[r²SCAN + spin-orbit coupling] Ca1 Ga2 Se4 (#66): valence-band spin-splitting energy = 0.00 meV, valence-band spin-splitting strength α_v = 0.00 eV Å, spin-splitting energy ΔE (CB) = 0.00 meV, CB spin-splitting coefficient α = 0.00 eV Å
[r²SCAN + spin-orbit coupling] Be2 Cl6 Li1 Rb1 (#148): valence-band spin-splitting energy = 0.00 meV, valence-band spin-splitting strength α_v = 0.00 eV Å, spin-splitting energy ΔE (CB) = 0.00 meV, CB spin-splitting coefficient α = 0.00 eV Å
[r²SCAN + spin-orbit coupling] Cl1 H1 Mg1 S1 (#186): valence-band spin-splitting energy = 0.00 meV, spin-splitting energy ΔE (CB) = 0.00 meV
[r²SCAN + spin-orbit coupling] K2 S2 (#194): valence-band spin-splitting energy = 0.00 meV, valence-band spin-splitting strength α_v = 0.00 eV Å, spin-splitting energy ΔE (CB) = 0.00 meV, CB spin-splitting coefficient α = 0.00 eV Å